Q: What does r2SCAN+rVV10 give for an unsupported (110) slab of rutile SnO₂ (space group P42/mnm) containing 6 cation layers (2×1 cell, bare, doped with 2 Al for Sn and 1 O vacancy per 43 Å² cell, dopants in the middle layers) (remark: not checked against measurements)?
A: The average ECN of Al is 4.9, the avg. bond length (Al) is 1.876 Å, the ⟨q_Bader⟩ of Al is 2.51 e, the distance between the two closest Al atoms is 2.75 Å, the distance from the O vacancy to the nearest Al atom is 2.37 Å and the bond-vector change averaged over bonds far from the dopants is 0.03 Å.

Q: What does r2SCAN+rVV10 give for a freestanding HfO₂ membrane with (010) faces and 6 cation layers, derived from the polar oIII polymorph (Pca2_1) (polar axis c, 2×1 cell, bare, doped with 2 Al for Hf and 1 O vacancy per 53 Å² cell, dopants in the outermost cation layer at the face with the higher vacuum level before doping) (remark: not checked against measurements)?
A: The average ECN of Al is 4.0, the avg. bond length (Al) is 1.777 Å, the ⟨q_Bader⟩ of Al is 2.48 e, the distance between the two closest Al atoms is 3.25 Å, the distance from the O vacancy to the nearest Al atom is 2.17 Å and the bond-vector change averaged over bonds far from the dopants is 0.01 Å.